DFT results

1. W2MoReTe8 in Pm: r²SCAN (remark: doubtful: it includes the strain energy of another functional's geometry) formation energy -0.1 eV/atom